First-principles data

Q: What does optB86b-vdW give for InAl3P2SbAs (space group Cm, monoclinic) ((100) in-plane biaxial strain of +1%)?
A: The computed energy band gap is 0.77 eV.

Q: What does DFT-r2SCAN give for VRuCoIn (space group P4mm, tetragonal)?
A: The polycrystalline longitudinal sound velocity is 5.616 km/s, the polycrystalline shear wave velocity is 3.072 km/s and the Debye temperature from elastic constants is 419.8 K.

Q: What does N12 give for NaIn3P2Te2 (space group P-4m2) (remark: doubtful: the cell is unstable against strain in DFT)?
A: The bulk modulus B_0 is 39 GPa.

Task: estimate the DFT (LDA) result for LuIrAl (space group P-62m) (-3.6% biaxial strain in the (0001) plane).
Answer: computed energy band gap 0.00 eV

Q: What does DFT-HSE06 give for AuRhGeS4 (space group Imma) (-1.5% biaxial strain in the (100) plane)?
A: The cell volume per atom is 18.0 Å^3/atom.

Task: estimate the DFT-r2SCAN result for CV2 (space group P-3m1, trigonal) (uniaxially strained by -2.4% along [0001]).
Answer: mean strain normal to the load axis 0.446 %

Task: estimate the DFT-PBEsol result for HfSn2SiO8 (space group Pmmn, orthorhombic) (remark: doubtful: a label or description may not fit the structure that was computed).
Answer: relative energy vs. Immm ordering -20.16 meV per atom

Task: estimate the DFT-PBEsol result for Na3LaAs2 (space group P-3m1, trigonal).
Answer: ΔH_f -0.71 eV atom⁻¹

Q: What does DFT (LDA) give for Y6Ga2N (space group Fm-3m, cubic) (remark: doubtful: it includes the strain energy of another functional's geometry)?
A: The ΔH_f is -0.72 eV atom⁻¹.

Q: What does SCAN+rVV10 give for Sc5AsTe4 (space group Immm, orthorhombic)?
A: The ΔH_f is -1.30 eV atom⁻¹.

Task: estimate the rSCAN result for Mn3CoIn4 (space group P4/mmm, tetragonal).
Answer: D(E) averaged from about 0.2 eV below to about 0.2 eV above E_F 0.612 states/eV per atom, spin polarisation of the electronic states near the Fermi level -41.79 % and max. atomic spin moment m_s 3.425 μ_B

Task: estimate the DFT-PBEsol result for Mg2BeCd3Te6 (space group P3m1, trigonal) ((0001) in-plane biaxial strain of -0.5%).
Answer: harmonic mean of the directional hole effective masses 0.274 m0, ΔE vs. the undeformed cell 0.404 meV per atom and mean in-plane normal stress in the tension-positive convention -0.345 GPa